First-principles data

We ran PBEsol on r2SCAN geometries on a Rh_{i} center in W in #223 (remark: not checked against measurements) and found that its dissolution energy of Rh, referenced to bulk Rh is 6.60 eV.
When the aqueous cleavage of the In-O bond of In(OH)2(H2O)-OSn(OH)3 (a cluster model of an oxide of In, Ga, Zn or Sn, such as IGZO or ITO) by F⁻ (pathway with the entering group first bound to the metal, at 1 M etchant with 3 more explicit waters) is calculated with PBE0-D3(BJ)/SMD//B3LYP-D4 (remark: this method missed its lab check; the metal has fewer neighbors than in many solids, so may react far more easily than its film; the metal may hold too few waters; ωB97M-V's barriers on metals are below measured ones; forms with a further bridge, which can be much lower, were left out), the Gibbs free energy barrier at 25 °C (largest rise from the reactants or any preceding minimum) is 35.3 kJ mol⁻¹ and the log10 k (Eyring, per bond, k in s⁻¹, 25 °C, 1 M etchant) is 6.6.
When m-phase Hf0.5Zr0.5O2 (P21/c) containing zinc at 6.25% and tungsten at 6.25% of all cations (zero external stress, random alloy modelled by one Hf14Zr14Zn2W2O64 SQS) is calculated with DFT (LDA) (remark: not checked against measurements), the ΔE vs. Pca2_1 is -38.7 meV per formula unit.
When a Zr atom (in C9H17N2Zr; bonded to H, 2 N and 6 C, and to 3 O of the surface) of the adsorbed product of the step O-H* + ZrCp(NMe2)3 → O-Zr(C5H5)(NMe2)2* + HNMe2 on monoclinic HfO2(001) hydroxylated to 7.6 bridged OH groups/nm² (surface coverage 0.95 nm⁻²) is calculated with r2SCAN ΔSCF on r2SCAN+rVV10 geometries (remark: not checked against measurements; the product may have lower forms; less sure for a transition metal in a compound), the Zr 3d5/2 chemical shift relative to Zr bonded to 3 N and 5 C in gaseous cyclopentadienyltris(dimethylamido)zirconium is 1.02 eV, the initial-state part of the Zr 3d5/2 shift (relative to Zr bonded to 3 N and 5 C in gaseous ZrCp(NMe2)3) is 2.02 eV and the final-state (screening) part of the Zr 3d5/2 shift (relative to Zr bonded to 3 N and 5 C in gaseous ZrCp(NMe2)3) is -1.00 eV.